Calculated properties

[DFT-LDA] ordered As₂Se₀.₅S₂.₅, nanosheet: ionization energy = 5.60 eV
[r2SCAN meta-GGA] bismuth gallium sulfide (BiGaS₃), nanosheet: ionization energy = 6.29 eV
[DFT (PBE)] CuPt-ordered Ga₀.₅Al₀.₅As(11-20) surface, 4.1 Å thick layer: ionization energy = 5.44 eV
[HSE06@PBE] WS3 (P4/ncc), sheet, 3 layers: ionization energy = 5.94 eV
[vdW-DF-C09] lithium aluminum gallium oxide (Li₃Al₂GaO₆) (C2/m, monoclinic), (010) face, 12.8 Å thick layer: ionization energy = 6.07 eV
[HSE06@PBE] Mg2OsH6 (Fm-3m), (111) surface, 11.5 Å film: ionization energy = 5.96 eV
[DFT (PBEsol)] zinc-blende HfC(110) surface, 10.6 Å thick layer: ionization energy = 3.21 eV
[DFT-LDA] indium aluminum telluride (In₅AlTe₆), nanosheet (remark: doubtful): ionization energy = 5.54 eV